First-principles data

junction between Al0.9375Ga0.0625Sb and GaSb on GaSb(001) by HSE06 + spin-orbit coupling -> conduction band offset ΔE_c (positive if lower in Al0.9375Ga0.0625Sb) -0.418 eV, valence band offset ΔE_v (positive if lower in GaSb) -0.417 eV, theoretical energy gap of Al0.9375Ga0.0625Sb 1.42 eV, theoretical energy gap of GaSb 0.589 eV
P63/mmc Mo2GaC(0001) on Fm-3m MnS(100) by r²SCAN+rVV10 -> shortest interatomic distance across the interface 2.52 Å, interfacial dipole energy 1.33 eV
F-43m BAs(110) on I-42m Cu2CdGeSe4(001) by r²SCAN+rVV10 with HSE06 band edges -> valence band offset ΔE_v (positive if lower in Cu2CdGeSe4) -0.302 eV, conduction band offset ΔE_c (positive if lower in Cu2CdGeSe4) 0.625 eV
SnS (100) [Pnma]/CrSi2 (10-10) [P6222] stack by r²SCAN+rVV10 -> shortest interatomic distance across the interface 2.34 Å
junction between In0.75Ga0.25As0.4375P0.5625 and In0.75Al0.25As0.5P0.5 on In0.75Al0.25As(001) by HSE06 + spin-orbit coupling -> conduction band offset ΔE_c (positive if lower in In0.75Ga0.25As0.4375P0.5625) 0.264 eV, valence band offset ΔE_v (positive if lower in In0.75Al0.25As0.5P0.5) 0.127 eV, theoretical energy gap of In0.75Ga0.25As0.4375P0.5625 0.819 eV, theoretical energy gap of In0.75Al0.25As0.5P0.5 1.21 eV
RuSi (100) [P213] on top of Ca4As2O (001) [I4/mmm] by r²SCAN+rVV10 with HSE06 band edges -> valence band offset ΔE_v (positive if lower in Ca4As2O) 0.387 eV, conduction band offset ΔE_c (positive if lower in Ca4As2O) -0.776 eV
Mg2Sn (110) [Fm-3m] on top of K2PdCl6 (110) [Fm-3m] by r²SCAN+rVV10 with HSE06 band edges -> valence band offset ΔE_v (positive if lower in K2PdCl6) 2.03 eV, conduction band offset ΔE_c (positive if lower in K2PdCl6) -0.0624 eV
P213 RuSi(110) on C2/c Nb2O5(001) by r²SCAN+rVV10 -> work of separation 1.08 J/m^2, shortest interatomic distance across the interface 1.70 Å, interfacial dipole energy 0.0830 eV